First-principles data

Formula; Symmetry; Case; Method; Result
yttrium niobate (YNbO₄); P2₁/c; -; DFT (r2SCAN); hole effective mass (harmonic mean over directions) 3.695 m_e
CaO2; Pna21; -1% biaxial strain in the (001) plane; BLYP; volume per atom 13.2 A^3/atom